Simulation summary

crystal  space group  case  method  mean distance to the nearest neighbour [Å]  mean distance from the Te site to its 6 nearest neighbours [Å]
MgZnTe₂O₈  P2  in the unit cell of MgZnW₂O₈  GGA-PBE  1.937  1.974